First-principles data

Fm-3m PbSe(100)/Fm-3m CoO(100) / r2SCAN+rVV10 / interface separation energy 0.88 J m-2 / shortest film–substrate distance 2.75 Å / dipole potential step across the interface -0.25 eV
MoP deposited on AlGaN2(000-1) / r2SCAN with HSE06 band edges (remark: this method failed its lab check) / n-type Schottky barrier height -0.90 eV / p-type Schottky barrier height 5.09 eV